According to r2SCAN+U, CoInLaO5 (P-1) has a volume of 12 Å³/atom.
According to DFT (r2SCAN), InNb2O6 (C2/m) has a density of 5.41 g/cm³, an energy above competing phases of 109 meV/atom, a cohesive energy of 6.10 eV/atom and a states at Fermi level of 0.35 per eV per atom.
At the r2SCAN+rVV10 level, MgO6SnZr2 (Ibca) shows a formation energy of -2.9 eV/atom.
According to r2SCAN+rVV10, BrCuHO (P21/c) has a density of 4.54 g/cm³, an energy above competing phases of 7 meV/atom and a cohesive energy of 3.45 eV/atom.
According to DFT (r2SCAN), the (211) face of Co8Mn3Si4V (Pm-3m) has a surface energy of 2.8 J/m2.
According to r2SCAN+rVV10, the (110) face of B3 BeTe has an ionization energy of 5.5 eV.
According to DFT (r2SCAN), Mo2N5Y (P4212) has a volume of 16 Å³/atom.
According to DFT (r2SCAN), Al2O5Si (Pbam) has a shear modulus of 92 GPa and a Young's modulus of 235 GPa. Experiment gives Al2O5Si (sillimanite, Pnma) a shear modulus of 91.5 GPa (298 K, Voigt-Reuss-Hill average) and a Young's modulus of 236 GPa (single crystal, isotropic average).
At the r2SCAN+rVV10 level, BGeO5P (P-1) shows a volume of 13 Å³/atom.
According to DFT (r2SCAN), PbCl2 (Fm-3m) has a shear modulus of 13 GPa and a Young's modulus of 35 GPa. Measurements on PbCl2 (orthorhombic, Pnma) find a shear modulus of 10.24 GPa (single crystal, 298 K, isotropic Hill average from single-crystal elastic constants, Brillouin scattering).
At the DFT (r2SCAN) level, MgN4Nb2 (I-42d) shows a volume of 12 Å³/atom.
According to r2SCAN+U, SrCo2GeO6 (Cmcm) has a density of 5.11 g/cm³ and an energy above competing phases of -12 meV/atom.
At the DFT (PBEsol) level, the (012) face of CaNbO3 (Pnma) shows a work function of 2.9 eV.
According to DFT (r2SCAN), the (331) face of GaTi2V (F-43m) has a surface energy of 1.9 J/m2.
According to DFT (r2SCAN), HgLiPb2 (P4mm) has a density of 10.41 g/cm³, an energy above competing phases of 28 meV/atom, a cohesive energy of 2.08 eV/atom and a states at Fermi level of 0.39 per eV per atom.
At the DFT (r2SCAN) level, the (011) face of Ba2Mn2O5 (Ama2) (remark: may be polar) shows a surface energy of 1.0 J/m2.